{"compound": "Cr6CoRh", "space_group": "P-4m2", "system": "2 + 2 superlattice", "method": "MACE-MPA-0 (machine-learned potential)", "formation enthalpy [eV per atom]": 0.1}
{"compound": "orthorhombic SrCaMgGa7", "space_group": "#25", "system": "periodic 1/1 multilayer", "method": "PET-OMat-S (machine-learned potential)", "formation enthalpy [eV per atom]": -0.4}
{"compound": "orthorhombic VMoNi4", "space_group": "#47", "system": "periodic 1/1 multilayer", "method": "PET-OMat-S (machine-learned potential)", "formation enthalpy [eV per atom]": -0.2}
{"compound": "orthorhombic Ti2Pt3", "space_group": "#63", "method": "DFT-r2SCAN", "formation enthalpy [eV per atom]": -1.0}